BaSrMgSe3 in Pnma, orthorhombic / r2SCAN+SOC / valence-band spin splitting: 0.00 meV / k-linear spin-splitting coefficient of the valence band: 0.00 eV Å / energy separation of the spin-split conduction bands: 0.00 meV / k-linear conduction-band spin-splitting coefficient: 0.00 eV Å
Ba6Bi2Te3O18 in Immm, orthorhombic / r2SCAN+SOC / valence-band spin splitting: 0.00 meV / k-linear spin-splitting coefficient of the valence band: 0.00 eV Å / energy separation of the spin-split conduction bands: 0.00 meV / k-linear conduction-band spin-splitting coefficient: 0.00 eV Å